Calculated properties

Calculations on NaLaUS4 in Imma with r2SCAN+rVV10 yield a magnetic moment per atom of 0.29 μB per atom.